DFT results

Formula  Symmetry  Method  Result
tetragonal AuZrGe2  No. 139  r2SCAN  NN Au–Au separation 2.77 Å; NN Ge–Ge separation 2.77 Å; first-neighbor distance r(Au–Ge) 2.78 Å; first-neighbor distance r(Zr–Ge) 2.83 Å
monoclinic AlK6P3  No. 11  r2SCAN+rVV10  first-neighbor distance r(Al–P) 2.31 Å; NN K–K separation 3.15 Å; first-neighbor distance r(K–P) 3.22 Å
orthorhombic CuCo2Ge2  No. 51  r2SCAN  first-neighbor distance r(Co–Ge) 2.36 Å; NN Cu–Cu separation 2.48 Å
tetragonal In2Zn2La  No. 139  r2SCAN  NN Zn–Zn separation 2.40 Å; first-neighbor distance r(Zn–In) 2.77 Å; first-neighbor distance r(La–Zn) 3.36 Å
monoclinic FeTlRb2F6  No. 14  r2SCAN+U  first-neighbor distance r(Fe–F) 1.95 Å; first-neighbor distance r(Tl–F) 2.67 Å; first-neighbor distance r(Rb–F) 2.82 Å
C12H24Al2F12N24Zn3  R-3  r2SCAN+rVV10  first-neighbor distance r(N–H) 1.01 Å; first-neighbor distance r(C–H) 1.08 Å; first-neighbor distance r(C–N) 1.30 Å; first-neighbor distance r(H–F) 1.63 Å; first-neighbor distance r(Al–F) 1.78 Å; first-neighbor distance r(Zn–N) 2.01 Å
orthorhombic GaTi4C2  No. 63  r2SCAN  first-neighbor distance r(Ti–C) 2.10 Å; first-neighbor distance r(Ti–Ga) 2.58 Å
monoclinic InCu2Pt8  No. 12  r2SCAN  first-neighbor distance r(Pt–Cu) 2.67 Å; NN Pt–Pt separation 2.72 Å; first-neighbor distance r(Pt–In) 2.78 Å
triclinic C14H13BrCl2N2O2PtS  No. 2  r2SCAN+rVV10  first-neighbor distance r(Pt–Cl) 2.31 Å
tetragonal VNbGe2Sb2  No. 99  r2SCAN  NN Ge–Ge separation 2.60 Å; first-neighbor distance r(V–Ge) 2.65 Å; first-neighbor distance r(Nb–Ge) 2.74 Å; first-neighbor distance r(V–Sb) 2.81 Å; first-neighbor distance r(Nb–Sb) 2.87 Å
monoclinic C10H8I2N2O2Pb  No. 15  r2SCAN+rVV10  first-neighbor distance r(H–C) 1.08 Å; first-neighbor distance r(N–O) 1.31 Å; first-neighbor distance r(N–C) 1.35 Å; first-neighbor distance r(Pb–O) 2.38 Å; first-neighbor distance r(H–I) 3.10 Å
C22H27Cl2NSn  C2  r2SCAN+rVV10  first-neighbor distance r(H–C) 1.08 Å; NN C–C separation 1.39 Å; first-neighbor distance r(N–C) 1.49 Å; first-neighbor distance r(Sn–C) 2.15 Å; first-neighbor distance r(H–Cl) 2.55 Å
Ba5PtAu2O  Cmc21  r2SCAN  first-neighbor distance r(Ba–O) 2.39 Å; first-neighbor distance r(Ba–Pt) 3.05 Å; first-neighbor distance r(Ba–Au) 3.38 Å
Zr4Ag3  I4/mmm  r2SCAN  NN Ag–Ag separation 2.84 Å; first-neighbor distance r(Zr–Ag) 2.93 Å
tetragonal RhRuZrMg  No. 99  r2SCAN  first-neighbor distance r(Zr–Ru) 2.73 Å; first-neighbor distance r(Mg–Rh) 2.75 Å
monoclinic Ag5Ca4Ge3  No. 8  r2SCAN  first-neighbor distance r(Ag–Ge) 2.62 Å; NN Ag–Ag separation 2.75 Å; first-neighbor distance r(Ca–Ag) 3.09 Å; first-neighbor distance r(Ca–Ge) 3.12 Å
monoclinic Fe3Ca8N8  No. 12  r2SCAN  first-neighbor distance r(Fe–N) 1.73 Å; first-neighbor distance r(Ca–N) 2.35 Å
cubic RuNiMgGe  No. 216  r2SCAN  first-neighbor distance r(Mg–Ni) 2.57 Å; first-neighbor distance r(Mg–Ru) 2.57 Å; first-neighbor distance r(Ni–Ge) 2.57 Å
orthorhombic Mn5Zr2B4  No. 69  r2SCAN  first-neighbor distance r(Mn–B) 1.98 Å; first-neighbor distance r(Zr–B) 2.65 Å
trigonal Os2NiNa3O9  No. 164  r2SCAN+U  first-neighbor distance r(Os–O) 1.83 Å; first-neighbor distance r(Ni–O) 2.00 Å; first-neighbor distance r(Na–O) 2.68 Å
RbHoSnTe3  P21/m  r2SCAN+rVV10  first-neighbor distance r(Sn–Te) 2.84 Å; first-neighbor distance r(Ho–Te) 3.02 Å; first-neighbor distance r(Rb–Te) 3.61 Å
Pd12Cu6Te  R-3  r2SCAN  NN Pd–Pd separation 2.64 Å; first-neighbor distance r(Pd–Cu) 2.65 Å; first-neighbor distance r(Pd–Te) 2.78 Å
Li3InAs2  Ibam  r2SCAN  first-neighbor distance r(Li–As) 2.59 Å; first-neighbor distance r(In–As) 2.69 Å
KSnAsTe3  P21/m  r2SCAN+rVV10  first-neighbor distance r(As–Te) 2.71 Å; first-neighbor distance r(Sn–Te) 2.87 Å; first-neighbor distance r(K–Sn) 3.54 Å